compound	symmetry	case	method	remark	result
Nb2CaO4	Pbcm	O-site vacancy, site 4d at 0.49 0.64 0.25	r2SCAN with HSE06 band edges	-	PL peak position for radiative hole capture by the -1 charge state 1.26 eV
Cu2MnSrBaAs2O2	I4mm	-	r2SCAN with spin–orbit coupling	-	magneto-crystalline anisotropy energy density K_MCA 0.089 MJ/m³; magnetocrystalline anisotropy energy 0.086 meV per magnetic atom; μ₀H_a 0.75 T; magnetic hardness parameter 1.12; theoretical maximum energy product 18 kJ/m³
pentlandite-type PdCo8S8	-	-	DFT-r2SCAN	The state that began with all its spins parallel has lost its moments, and lies 3.9 meV per spin above this order in r2SCAN, which is far less than parallel spins do in the model. So its spins don't follow the model, and none of these values can be relied on	Weiss constant θ -451 K
Ca4Sr7Ba	Cm	-	DFT-r2SCAN	-	plasma frequency 0.77 eV; RMS Fermi velocity 1.50 ×10⁵ m/s; resistivity–mean free path product (ρλ) 142 ×10⁻¹⁶ Ω m²; smallest principal plasma frequency 0.47 eV; largest principal value of ωp 1.10 eV; figure of merit ρλ along the optimal transport axis 77.4 ×10⁻¹⁶ Ω m²
PtRhSc2	P4/mmm	-	DFT-r2SCAN	-	EFG Vzz (Rh) 0.67 ×10²¹ V/m²
ScSb3Te6	R-3m	Mn on Sc's site, in the growth that favours it most	r2SCAN+rVV10 with HSE06 band edges	further charges may be stable	defect formation energy at the valence band maximum (q = -1) 0.39 eV
MnCr2Si	Immm	-	r2SCAN with spin–orbit coupling	-	magneto-crystalline anisotropy energy density K_MCA 0.44 MJ/m³; magnetocrystalline anisotropy energy 0.062 meV per magnetic atom
GaCu2BS4	I-4	-	GW (G0W0@r2SCAN)	-	calculated Eg (direct) 3.14 eV; calculated electronic band gap Eg with SOC included 3.13 eV; calculated minimum direct band gap with spin-orbit coupling 3.13 eV